Sc5Ru4In (P4/mmm, #123)
functional: DFT (r2SCAN)
interband ε2 (0.5 eV): 50
interband ε2 (0.75 eV): 29
interband ε2 (1 eV): 10
interband ε2 (1.25 eV): 8.0
interband ε2 (1.5 eV): 13
interband ε2 (2 eV): 14

Sc3Mg3Pd2Pt (P-62m, #189)
functional: DFT (r2SCAN)
interband ε2 (0.5 eV): 101
interband ε2 (0.75 eV): 56
interband ε2 (1 eV): 34
interband ε2 (1.25 eV): 25
interband ε2 (1.5 eV): 23
interband ε2 (2 eV): 13

MoAl5 (P321, #150)
functional: DFT (r2SCAN)
interband ε2 (3 eV): 26
interband ε2 (5 eV): 14

Sc6GaTe3S2 (C2/m, #12)
functional: DFT (r2SCAN)
interband ε2 (0.5 eV): 9.7
interband ε2 (0.75 eV): 5.9
interband ε2 (1 eV): 7.1
interband ε2 (1.25 eV): 13
interband ε2 (1.5 eV): 17
interband ε2 (2 eV): 10

Ti2Pd3Pt (Cmmm, #65)
functional: DFT (r2SCAN)
interband ε2 (0.5 eV): 48
interband ε2 (0.75 eV): 34
interband ε2 (1 eV): 36
interband ε2 (1.25 eV): 36
interband ε2 (1.5 eV): 32
interband ε2 (2 eV): 27

BaZnGa6 (P4/mmm, #123)
functional: DFT (r2SCAN)
interband ε2 (0.5 eV): 115
interband ε2 (0.75 eV): 51
interband ε2 (1 eV): 36
interband ε2 (1.25 eV): 33
interband ε2 (1.5 eV): 23
interband ε2 (2 eV): 21

NiInSb (F-43m, #216)
functional: DFT (r2SCAN)
interband ε2 (3 eV): 14
interband ε2 (5 eV): 6.6

Ti4CSe5 (C2/m)
functional: DFT (r2SCAN)
interband ε2 (3 eV): 8.8
interband ε2 (5 eV): 8.7

TaPd8 (I4/mmm)
functional: DFT (r2SCAN)
interband ε2 (0.5 eV): 67
interband ε2 (0.75 eV): 45
interband ε2 (1 eV): 35
interband ε2 (1.25 eV): 32
interband ε2 (1.5 eV): 31
interband ε2 (2 eV): 27

Y2Rh2Sn (C2/c)
functional: DFT (r2SCAN)
interband ε2 (0.5 eV): 58
interband ε2 (0.75 eV): 46
interband ε2 (1 eV): 31
interband ε2 (1.25 eV): 25
interband ε2 (1.5 eV): 23
interband ε2 (2 eV): 17

La2Au4ZnAl3 (P-4m2, #115)
functional: DFT (r2SCAN)
interband ε2 (0.5 eV): 83
interband ε2 (0.75 eV): 43
interband ε2 (1 eV): 31
interband ε2 (1.25 eV): 27
interband ε2 (1.5 eV): 19
interband ε2 (2 eV): 13

Hf5ZrN5 (C2/m)
functional: DFT (r2SCAN)
interband ε2 (0.5 eV): 84
interband ε2 (0.75 eV): 61
interband ε2 (1 eV): 40
interband ε2 (1.25 eV): 30
interband ε2 (1.5 eV): 26
interband ε2 (2 eV): 17